formula	symmetry	theory	result
La2Hf2O5Se2	I4/mmm	MACE-MPA-0 (machine-learned potential)	formation energy -3.25 eV/atom
ScZnGaAl	Pmmm, orthorhombic	mBEEF	density of states within about 0.2 eV of the Fermi level 0.293 states/eV per atom; mean Fermi velocity 8.020 10⁵ m/s